Calculated properties

According to r2SCAN, Sr3GeO5 (P-43m, #215) has a static dielectric constant of 10.5.
At the r2SCAN level, BaSr3S4 (Cmmm) shows a static dielectric constant of 11.4.
According to r2SCAN+D3(BJ), beta-BeO has a static dielectric constant of 6.7. In the lab, BeO (P63mc) shows a static permittivity of 6.6.
According to PBEsol, Li3BrI2 (Imm2) has a static dielectric constant of 5.0.